First-principles data

[PBEsol ΔSCF on r²SCAN+rVV10 geometries] clean RuAl(110) slab, surface Ru atom (bonded to H, 6 Al and 4 Ru; level with the adsorbate-free surface's top heavy atom; one of 2 alike) beside reacted SiH4 (split into SiH2 (on Ru) and 2 × H (on Ru)), coverage 1.00 per nm² (remark: its lab check passed, but had no case like this; other products may be lower): XPS chemical shift of Ru 3d5/2 from the substrate component = -0.02 eV
[PBEsol ΔSCF on r²SCAN+rVV10 geometries] bare Ru(0001), Ru atom (bonded to 10 C) of intact adsorbed Ru(EtCp)2, coverage 0.99 per nm² (remark: not checked against measurements; at best metastable, as a reacted form is lower; a charge-transfer final state, so the main line may lie higher; less sure for a transition metal in a compound): core-level Ru 3d5/2 binding-energy shift (relative to Ru bonded to 10 C in gaseous Ru(EtCp)2, after adding the adsorbate-free surface's work function) = 0.00 eV
[HSE06 ΔSCF on r²SCAN+rVV10 geometries] Si(100)-(2×1) with the dangling bond of every dimer atom saturated by one H, Ru atom (in C7H10Ru; bonded to H and 5 C, and to 2 Si of the surface) of the adsorbed product of the step Si-H* + Ru(EtCp)(dmpd) → Si-Ru(EtCp)* + Hdmpd (dmpd = 2,4-dimethylpentadienyl), coverage 0.85 per nm² (remark: not checked against measurements; the product may have lower forms; less sure, as electrons probably drifted into a level that the hole pulls down; less sure for a transition metal in a compound): core-level Ru 3d5/2 binding-energy shift (relative to Ru bonded to 10 C in gaseous Ru(EtCp)(dmpd)) = -0.95 eV